Calculated properties

Calculations on the band of the Ta-O stretch of OH bonded to Ta (one mode per cell) at the reacting site after the step Ta-O-H* + HfCl4 → Ta-O-HfCl3* + HCl (earlier: TaCl5 binds at O-H and loses Cl as HCl, then H2O replaces the grafted group's Cl with OH, releasing HCl (four times)) on OH-terminated α-cristobalite SiO2(101) with 4.9 single Si-OH groups per nm² (1.6 nm² supercell) with r2SCAN+rVV10 (remark: the product may have lower forms; less sure, as it couples to atoms that were held) yield a relative weight of the specified vibration in the band of 72 %.